Simulation summary

When Dy4FeCd (F-43m, cubic) is calculated with GGA-PBE, the lattice parameter along the a axis is 13.42 angstrom.